Simulation summary

When Si:B (N_B = 10^19 cm⁻³, T_growth = 1200 °C) is calculated with HSE (25% exact exchange in Si, 33% in Ge) defect energies in mass action, the log10 of the hole concentration in cm⁻³ is 19.00, the solid solubility as log10(atoms/cm³) is 19.68 and the chemical potential excess over saturation is -0.285 eV.
When GaAs, doped with 10^17 cm⁻³ Be, grown at 1000 °C with anion share 0.6 is calculated with VASP (PBEsol with hybrid band edges) (remark: in holes, at the solubility limit), the log₁₀ of the upper limit on doping in cm⁻³ is 20.31.
When ThAs2 (thorium diarsenide) (space group P4/nmm, tetragonal) is calculated with r2SCAN, the ρ is 8.73 g/cm^3, the decomposition energy (negative if stable) is 15 meV/atom, the cohesive energy is 5.10 eV per atom and the D(E_F) is 0.30 per eV per atom.
When Cs2GaF5 (space group P4/mmm) is calculated with r2SCAN, the volume per atom is 21.6 Å3/atom.
We ran HSE06 on Ruddlesden–Popper K2La2Ti3O10 and found that its calculated min. direct gap is 3.76 eV.
We ran RPBE on the (001) surface plane of ThOsIrP2 (space group P4/nmm, tetragonal) and found that its ΔE_N (RPBE) is 0.49 eV, its ΔE_O (RPBE) is 0.12 eV and its RPBE adsorption energy difference E_ads(N) − E_ads(O) is 0.37 eV.
When the (110) surface plane of AcGaSi (space group P2_13, cubic) is calculated with r2SCAN, the work function φ is 2.58 eV.
We ran r2SCAN on YInSe2 (space group P63/mmc) and found that its volume per atom is 28.6 Å3/atom.
We ran r2SCAN on NaSi2H (space group P3m1, trigonal) and found that its magnetization M is 0.00 μB/atom.
We ran r2SCAN on Y3Ni2In (space group Amm2) and found that its magnetization M is 0.00 μB/atom.
We ran r2SCAN on Ni2SbTe2 (space group P6_3/mmc, hexagonal) and found that its E_f is -0.27 eV per atom.
We ran r2SCAN+rVV10 on Ba2SiSe4 (space group Pnma, orthorhombic) and found that its volume per atom is 29.5 Å3/atom.
We ran r2SCAN on Zr2Rh2Pb (space group P4/mbm, tetragonal) and found that its volume per atom is 19.1 Å3/atom.
When Nb2(TeO6)(SeO3)2 (space group P-1) (no spin) is calculated with HSE06+D3, the calculated electronic band gap is 4.27 eV.
When Cs2NiF6 (cesium hexafluoronickelate(IV)) (space group Fm-3m, cubic) is calculated with r2SCAN, the ρ is 4.14 g/cm^3, the decomposition energy (negative if stable) is -118 meV/atom and the cohesive energy is 3.73 eV per atom.
When CrTiO5 (space group C2/c, monoclinic) is calculated with r2SCAN+rVV10, the ρ is 3.31 g/cm^3, the decomposition energy (negative if stable) is 40 meV/atom and the cohesive energy is 5.65 eV per atom.
When In2TeSe4 (space group I4/m) is calculated with the study of doping limits (r2SCAN+rVV10, against HSE06's band edges), the depth of the n-type pinning level below the bottom of the conduction band is 0.38 eV and the p-type doping limit above the VBM is 0.64 eV.
Experiment gives Be (hcp, P63/mmc) a mean surface energy of 1 J/m². When the (0001) surface plane of Be (beryllium) (space group P6_3/mmc, hexagonal) is calculated with r2SCAN, the specific surface energy is 1.80 J/m^2.
When PdSe2 (space group C2/c) is calculated with r2SCAN+rVV10, the magnetization M is 0.00 μB/atom.
We ran r2SCAN on TiRhAs (space group Pnma, orthorhombic) and found that its E_f is -0.97 eV per atom.
When Li2TiCl6 (space group C2/m, monoclinic) is calculated with r2SCAN+rVV10, the magnetization M is 0.00 μB/atom.
When CuRhSnS4 (space group Imma, orthorhombic) is calculated with HSE06, the calculated electronic band gap is 1.56 eV.
We ran rev-vdW-DF2 on AgPb7I16 (space group C2/m, monoclinic) and found that its E_f is -0.55 eV per atom.
We ran r2SCAN on the (100) surface plane of tetragonal Ruddlesden-Popper Sr3Hf2O7 and found that its specific surface energy is 1.14 J/m^2.